Computed values

compound, symmetry, system, functional, cleavage energy [J/m2]
ordered MoS0.5Se1.5, No. 12, "nanosheet, 1 layer thick", PBE+D3(BJ), 0.55
Hf3SnSe2S6, C2/m, "sheet, 1 layer", MACE-MPA-0+D3(BJ) (machine-learned potential), 0.41
TiSSe, P3m1, "sheet, 5 layers", LDA, 0.31
In3Ga5Se8, Cm, "sheet, 2 layers", PET-OMAD-S+D3(BJ) (machine-learned potential), 0.48
Sb2SSeTe, No. 160, "nanosheet, 3L", MACE-MPA-0+D3(BJ) (machine-learned potential), 0.42
W2S3Se, P2/m, "sheet, 4 layers", PET-OMat-S+D3(BJ) (machine-learned potential), 0.57
HfZrSe2Te2, No. 12, "nanosheet, 2L", rev-vdW-DF2, 0.34
ZrSnSe2S2, No. 10, "nanosheet, 3L", PBE+D3(BJ), 0.38